DFT results

r²SCAN+rVV10 run on orthorhombic Na4MgWO6 in Fdd2 finished: volumetric mass density = 4.97 g/cm3, signed distance to the hull of all other phases (positive above) = 17 meV atom⁻¹, atomization energy per atom = 4.98 eV/atom
r²SCAN+U run on cubic KSrTiRuO6 in F-43m finished: magnetic moment per atom = 0.0 μB per atom
DFT-r2SCAN run on Li2(B2H7)(BH4) in Cmmm finished: theoretical E_gap = 5.7 eV
diffusion Monte Carlo on cohesion (with LDA's fixed nodes) run on MgB3N3Se in P-3 finished: DMC atomization energy per atom = 5.98 eV/atom
r²SCANh run on trigonal Na2MgMn2P2F2 in P-3m1 finished: r2SCANh band gap = 2.04 eV, r²SCANh direct–fundamental gap difference = 0.00 eV
DFT-r2SCAN run on cubic ordered V3As0.5P0.5 in Pm-3 finished: average volume per atom = 13 Å³/atom
r²SCAN+U run on orthorhombic Mg2CdFeSb8O24 in Pmmm finished: incompressibility = 189 GPa
DFT-r2SCAN run on orthorhombic MgRu5 in Pbcm (remark: the magnetic order is undecided) finished: magnetic moment per atom = 0.0 μB per atom
r²SCAN+rVV10 run on tetragonal Mg2(SO4)S in I-42d finished: magnetic moment per atom = 0.0 μB per atom
DFT-r2SCAN run on Cs2LaF5 in Pnma, (100) surface finished: γ_surf = 0.3 J m-2
r²SCAN+rVV10 run on cubic AuGeP in P213 finished: incompressibility = 122 GPa
DFT-r2SCAN run on Si2B11P in Cm, (010) surface finished: ionization potential = 4.9 eV
DFT-r2SCAN run on trigonal Er2LuC2 in P-3m1 finished: E_f = -0.5 eV/atom
PBEsol+DMFT at 600 K with a fixed double counting, paramagnetic run on orthorhombic Cr3GeC in Cmcm, double counting: fixed, bands: pbesol, kelvin: 600 finished: theoretical paramagnetic-phase band gap from dynamical mean-field theory = 0.0 eV, ratio of the DMFT effective mass to the band mass = 1.70, DMFT-calculated electronic heat capacity coefficient per f.u. = 24.2 mJ/(mol K²), largest screened local moment along one axis from paramagnetic DMFT = 0.80 Bohr magnetons, largest single-axis instantaneous local moment from dynamical mean-field theory = 2.11 Bohr magnetons
DFT-r2SCAN run on monoclinic Li2Ti5Se8 in C2/m finished: signed distance to the hull of all other phases (positive above) = 11 meV atom⁻¹, density of states at the Fermi level = 0.16 per eV per atom
r²SCAN+rVV10 run on rhombohedral Li3MnBiTe in R-3m finished: E_f = -0.7 eV/atom
DFT-r2SCAN run on Mg8Fe2O11 in C222 finished: magnetic moment per atom = 0.0 μB per atom
DFT-r2SCAN run on triclinic Zn3WO6 in P1 finished: volumetric mass density = 6.78 g/cm3, signed distance to the hull of all other phases (positive above) = 55 meV atom⁻¹, atomization energy per atom = 4.83 eV/atom
DFT-r2SCAN run on monoclinic Ca2NbMoO6 in P21/c, (112) slab finished: γ_surf = 1.4 J m-2
r²SCAN+rVV10 run on trigonal LiGeSe in P-3m1 finished: volumetric mass density = 3.97 g/cm3, signed distance to the hull of all other phases (positive above) = 72 meV atom⁻¹, atomization energy per atom = 3.54 eV/atom, density of states at the Fermi level = 0.02 per eV per atom
DFT-r2SCAN run on tetragonal Ta2MoC2 in I4/mmm finished: magnetic moment per atom = 0.0 μB per atom
HSEsol run on orthorhombic CsLu(AsO4)F in Pna21 finished: average volume per atom = 18 Å³/atom
DD-RSH-CAM run on hexagonal aluminium orthophosphate (AlPO4) in P-6m2 finished: theoretical E_gap = 6.4 eV; vs experiment: AlPO4 (phase not stated): optical gap 8.1 eV
DFT-r2SCAN run on Li2Ti2VN5 in C2/c finished: volumetric mass density = 3.56 g/cm3, signed distance to the hull of all other phases (positive above) = 19 meV atom⁻¹, atomization energy per atom = 5.47 eV/atom